Simulation summary

At the GW (G₀W₀@r2SCAN) level, CsScO2 [R3m] shows a theoretical energy band gap of 4.44 eV.